DFT results

CHCCHCCHCHO on the (0001) surface of ruthenium by detailed balance with unit sticking on r2SCAN+rVV10//rev-vdW-DF2 (remark: the same calculation in rev-vdW-DF2 missed its lab check on binding energies) → desorption rate constant at 200 °C, log10(k/s⁻¹) -54.7, desorption rate constant at 300 °C, log10(k/s⁻¹) -41.4, desorption rate constant at 400 °C, log10(k/s⁻¹) -32.1
CH3CCH adsorbed on Mo(111) by detailed balance with unit sticking on optB88-vdW//rev-vdW-DF2 (remark: the same calculation in rev-vdW-DF2 missed its lab check on binding energies) → desorption rate constant at 200 °C, log10(k/s⁻¹) -13.8, desorption rate constant at 300 °C, log10(k/s⁻¹) -8.4, desorption rate constant at 400 °C, log10(k/s⁻¹) -4.5
AlF adsorbed on the Al/Ir termination of IrAl(110) by detailed balance with unit sticking on rev-vdW-DF2 (remark: this method missed its lab check on binding energies) → desorption rate constant at 200 °C, log10(k/s⁻¹) -17.1, desorption rate constant at 300 °C, log10(k/s⁻¹) -11.4, desorption rate constant at 400 °C, log10(k/s⁻¹) -7.4
Ni(Me-amd)2 adsorbed on Si-terminated NiSi2(111), Me-amd: N,N'-dimethylacetamidinate by detailed balance with unit sticking on RPBE//rev-vdW-DF2 (remark: the same calculation in rev-vdW-DF2 missed its lab check on binding energies) → desorption rate constant at 200 °C, log10(k/s⁻¹) 2.5, desorption rate constant at 300 °C, log10(k/s⁻¹) 5.7, desorption rate constant at 400 °C, log10(k/s⁻¹) 8.0
Al(CH₃)₂F adsorbed on the Al/Ni termination of NiAl(110) by detailed balance with unit sticking on rev-vdW-DF2 (remark: this method missed its lab check on binding energies) → desorption rate constant at 200 °C, log10(k/s⁻¹) 4.5, desorption rate constant at 300 °C, log10(k/s⁻¹) 6.8, desorption rate constant at 400 °C, log10(k/s⁻¹) 8.3
adsorbed SiH₃N(C(CH₃)(NCH(CH₃)₂))(CH(CH₃)₂) on NiSi(111) (Ni/Si termination) by detailed balance with unit sticking on rev-vdW-DF2 (remark: this method missed its lab check on binding energies) → desorption rate constant at 200 °C, log10(k/s⁻¹) 6.0, desorption rate constant at 300 °C, log10(k/s⁻¹) 8.4, desorption rate constant at 400 °C, log10(k/s⁻¹) 10.0
CH3NCH2 adsorbed on Al-terminated Al3Ti(110) by detailed balance with unit sticking on r2SCAN+rVV10//rev-vdW-DF2 (remark: the same calculation in rev-vdW-DF2 missed its lab check on binding energies) → desorption rate constant at 200 °C, log10(k/s⁻¹) 3.6, desorption rate constant at 300 °C, log10(k/s⁻¹) 6.1, desorption rate constant at 400 °C, log10(k/s⁻¹) 7.8
surface-bound O₂ on silicon-terminated tetragonal MoSi₂(112) by detailed balance with unit sticking on optB88-vdW//rev-vdW-DF2 (remark: the same calculation in rev-vdW-DF2 missed its lab check on binding energies; the surface itself rearranges; some starts fell apart, so it may be short-lived) → desorption rate constant at 200 °C, log10(k/s⁻¹) -9.6, desorption rate constant at 300 °C, log10(k/s⁻¹) -5.0, desorption rate constant at 400 °C, log10(k/s⁻¹) -1.9
surface-bound W(C₆H₆)₂ on silicon-terminated tetragonal WSi₂(112) by detailed balance with unit sticking on rev-vdW-DF2 (remark: this method missed its lab check on binding energies) → desorption rate constant at 200 °C, log10(k/s⁻¹) 4.8, desorption rate constant at 300 °C, log10(k/s⁻¹) 6.9, desorption rate constant at 400 °C, log10(k/s⁻¹) 8.4
Rh(acac)(cod) adsorbed on Rh(211), acac: acetylacetonate, cod: 1,5-cyclooctadiene by detailed balance with unit sticking on r2SCAN+rVV10//rev-vdW-DF2 (remark: the same calculation in rev-vdW-DF2 missed its lab check on binding energies; the slab's lower magnetic state isn't used) → desorption rate constant at 200 °C, log10(k/s⁻¹) -19.2, desorption rate constant at 300 °C, log10(k/s⁻¹) -12.4, desorption rate constant at 400 °C, log10(k/s⁻¹) -7.6
CH₃* on ScSi(010) (Sc/Si termination, cell with c < a < b) by detailed balance with unit sticking on rev-vdW-DF2 (remark: this method missed its lab check on binding energies; the program warned about an electronic state) → desorption rate constant at 200 °C, log10(k/s⁻¹) -8.1, desorption rate constant at 300 °C, log10(k/s⁻¹) -3.9, desorption rate constant at 400 °C, log10(k/s⁻¹) -1.1
AlH(CH3)2 adsorbed on Al-terminated Al3Ta(110) by detailed balance with unit sticking on RPBE//rev-vdW-DF2 (remark: the same calculation in rev-vdW-DF2 missed its lab check on binding energies) → desorption rate constant at 200 °C, log10(k/s⁻¹) 8.3, desorption rate constant at 300 °C, log10(k/s⁻¹) 10.0, desorption rate constant at 400 °C, log10(k/s⁻¹) 11.2
Al(CH₃)Cl₂ on the (111) surface of nickel by detailed balance with unit sticking on optB88-vdW//rev-vdW-DF2 (remark: the same calculation in rev-vdW-DF2 missed its lab check on binding energies; a bond is so stretched that an adsorbate may be little more than its pieces; some starts fell apart, so it may be short-lived) → desorption rate constant at 200 °C, log10(k/s⁻¹) -1.3, desorption rate constant at 300 °C, log10(k/s⁻¹) 1.8, desorption rate constant at 400 °C, log10(k/s⁻¹) 3.9
AlH₃(N(CH₃)₃)/Al₃Sc(111) (Al/Sc termination) by detailed balance with unit sticking on RPBE//rev-vdW-DF2 (remark: the same calculation in rev-vdW-DF2 missed its lab check on binding energies; some starts fell apart, so it may be short-lived) → desorption rate constant at 200 °C, log10(k/s⁻¹) 10.4, desorption rate constant at 300 °C, log10(k/s⁻¹) 11.5, desorption rate constant at 400 °C, log10(k/s⁻¹) 12.2
SiBrCl₃ on the Si-terminated C49-TiSi₂(021) surface (a < c < b) by detailed balance with unit sticking on optB88-vdW//rev-vdW-DF2 (remark: the same calculation in rev-vdW-DF2 missed its lab check on binding energies) → desorption rate constant at 200 °C, log10(k/s⁻¹) 11.9, desorption rate constant at 300 °C, log10(k/s⁻¹) 12.6, desorption rate constant at 400 °C, log10(k/s⁻¹) 13.1
CH₃CHCH₂ adsorbed on the Co/Si termination of CoSi(100) by detailed balance with unit sticking on optB88-vdW//rev-vdW-DF2 (remark: the same calculation in rev-vdW-DF2 missed its lab check on binding energies) → desorption rate constant at 200 °C, log10(k/s⁻¹) 4.4, desorption rate constant at 300 °C, log10(k/s⁻¹) 6.6, desorption rate constant at 400 °C, log10(k/s⁻¹) 8.1